DFT results

compound  symmetry  system  method  remark  result
Sr2ZnAl3  Cm, monoclinic  -  HSE06  -  DOS near E_F (about ±0.2 eV) 0.325 states/eV per atom
AuInPd  R-3m  -  v2-sregTM  -  DOS near E_F (about ±0.2 eV) 0.349 states/eV per atom
TiOs2Ge  Fm-3m, cubic  -  PBEsol  -  DOS near E_F (about ±0.2 eV) 0.053 states/eV per atom
HgSn4SeTe4  I4mm, tetragonal  -  PBEsol+SOC  -  DOS near E_F (about ±0.2 eV) 0.316 states/eV per atom
TaAuNi2  I4/mmm, tetragonal  on the lattice of TaRhNi2  r2SCAN  -  DOS near E_F (about ±0.2 eV) 0.719 states/eV per atom; mean magnitude of the group velocity on the Fermi surface 2.713 10⁵ m/s; maximum atom-resolved spin moment 0.000 μ_B
WMoTaC3  P-6  -  revTPSS  -  DOS near E_F (about ±0.2 eV) 0.394 states/eV per atom
Sc3CoIn2  P4/mmm  -2.4% biaxial strain in the (110) plane  PBEsol+SOC  doubtful  DOS near E_F (about ±0.2 eV) 0.515 states/eV per atom
Pd2Ag2Al  I4/mmm, tetragonal  +4.5% shear strain between [100] and [001]  PBEsol  -  DOS near E_F (about ±0.2 eV) 0.273 states/eV per atom; strain-induced change in total energy 6.635 meV/atom; shearing stress (τ) 3.186 GPa